{"compound": "CrB-type ScSi", "space_group": "Cmcm", "system": "Ti substituting for Sc, 1 in 14", "method": "GGA-PBEsol", "average DOS within approximately ±0.4 eV of the Fermi level [states/eV per atom]": 0.531}
{"compound": "orthorhombic AlSc6Mg5", "space_group": "Cmmm", "system": "Sn-on-Mg substitution (next to 6 Mg and 8 Sc), 1 in 15", "method": "r²SCAN", "average DOS within approximately ±0.4 eV of the Fermi level [states/eV per atom]": 0.837}
{"compound": "hexagonal Zn3Pt2Sr", "space_group": "P6/mmm", "system": "Zr-on-Sr substitution, 1 in 6", "method": "r²SCAN", "average DOS within approximately ±0.4 eV of the Fermi level [states/eV per atom]": 0.371}
{"compound": "trigonal Sn3GeSi8", "space_group": "P3m1", "system": "neutral Si vacancy (site 3 of 8), 48-atom cell", "method": "r²SCAN", "avg. 1NN radial relaxation around the defect (+ outward, − inward) [Å]": -0.341, "displacement d_max of the most displaced host atom [Å]": 0.417}